At the r²SCAN level, monoclinic SrLaMgTaO6 [Pc, monoclinic] (600 K) shows a cutoff frequency for 50% of the phonon heat transport in 100 nm grains of 58 cm^-1 and a cutoff frequency for 90% of the phonon heat transport in 100 nm grains of 345 cm^-1. At the r²SCAN level, Sr2CuO2Cl [R-3m] (at 300 K) shows a cutoff frequency for 50% of the phonon heat transport in 100 nm grains of 74 cm^-1 and a cutoff frequency for 90% of the phonon heat transport in 100 nm grains of 164 cm^-1.